Within r²SCAN + spin-orbit coupling, YAgF4 [Cmmm] is found to have a valence spin splitting of 0.00 meV, a valence spin splitting coefficient α of 0.00 eV Å, a conduction spin splitting of 0.00 meV and a conduction spin splitting coefficient α of 0.00 eV Å.

Within r²SCAN+rVV10, monoclinic C2H6Br2S [P2_1/c, monoclinic] is found to have a volume of 13.6 Å³ per atom.

Within r²SCAN, tetragonal Zr5Si2As [I4/mcm, tetragonal] is found to have an interband ε2 (0.5 eV) of 85, an interband ε2 (0.75 eV) of 39, an interband ε2 (1 eV) of 26, an interband ε2 (1.25 eV) of 23, an interband ε2 (1.5 eV) of 20 and an interband ε2 (2 eV) of 15.

Within r²SCAN, rhombohedral ZrNbP3O12 [R3c, rhombohedral] is found to have a field gradient Vzz (Zr) of 3.88 ×10²¹ V/m², a field gradient's asymmetry (Zr) of 0.00, a quadrupole coupling size (Zr) of 16.5 MHz, a highest NQR line (Zr) of 4.96 MHz, a field gradient Vzz (Nb) of 0.33 ×10²¹ V/m² and a field gradient's asymmetry (Nb) of 0.00.

Within r²SCAN+rVV10, triclinic C22H26Cl2N6Pd [P-1, triclinic] is found to have an energy of formation of -0.05 eV per atom.

Within HSE, trigonal V2PaCsO8 [P-3m1, trigonal] is found to have a calculated band gap of 4.74 eV.

Within r²SCAN, V2Se3 [P-1] is found to have a magnetisation of 0.46 T and a spin polarisation at Fermi level of 100 %.

Within r²SCAN, rhombohedral Ni9La2Ca [R-3m, rhombohedral] is found to have a quadrupole coupling size (La) of 14.0 MHz and a highest NQR line (La) of 3.01 MHz.

tetragonal CuCaSrO2Cl2 [I4mm, tetragonal] was studied in r²SCAN+U, where its electrons per atom (filled shells, Cu 3d) equals 9.2, its band centre from the valence band top (filled shells, Cu 3d) equals -3.62 eV, its electrons per atom (filled shells, O 2p) equals 5.3, its band centre from the valence band top (filled shells, O 2p) equals -2.46 eV, its electrons per atom (filled shells, Cl 3p) equals 5.7 and its band centre from the valence band top (filled shells, Cl 3p) equals -3.20 eV.

monoclinic Pd5Sb2 [C2/m, monoclinic] was studied in r²SCAN, where its energy of formation equals -0.43 eV per atom.

orthorhombic Al10Ru2Hf [Cmcm, orthorhombic] was studied in r²SCAN, where its resistivity times mean free path along worst axis equals 53.2 ×10⁻¹⁶ Ω m².

Within r²SCAN, Rh2FeSn [I4/mmm] is found to have an electrons per atom (filled shells, Rh 4d) of 8.5, a band centre from the Fermi level (filled shells, Rh 4d) of -2.94 eV, an electrons per atom (filled shells, Fe 3d) of 6.4, a band centre from the Fermi level (filled shells, Fe 3d) of -3.94 eV, an electrons per atom (filled shells, Sn 5s) of 1.3 and a band centre from the Fermi level (filled shells, Sn 5s) of -8.93 eV.

monoclinic AuPr2P2O [C2/m, monoclinic] was studied in r²SCAN, where its resistivity times mean free path along worst axis equals 316 ×10⁻¹⁶ Ω m².

Within r²SCAN, La2Pt4Si3Sb [P-4m2] is found to have a shear modulus of 43.5 GPa, a Young's modulus of 118 GPa, a Poisson ratio of 0.36, a density of 10.8 g/cm³, a hydrostatic bulk modulus of 141 GPa and a universal anisotropy index of 0.51.

KLaPo2 [R-3m] was studied in r²SCAN shifted to the HSE06 gap + spin-orbit coupling, where its calculated onset above band gap equals 0.79 eV, its onset of direct absorption at 10 per μm equals 2.13 eV, its direct absorption at 589 nm equals 8.1 per μm and its efficiency of an ideal solar cell 0.5 μm thick by direct absorption equals 11.9 %.

triclinic C26H24Cl2N8NiO10S2 [P-1, triclinic] was studied in r²SCAN+rVV10 shifted to the HSE06 gap, where its refractive index at 589 nm (at 46° from c) equals 1.54, its refractive index at 589 nm (at 51° from b) equals 1.88 and its refractive index at 589 nm (at 47° from c) equals 2.08.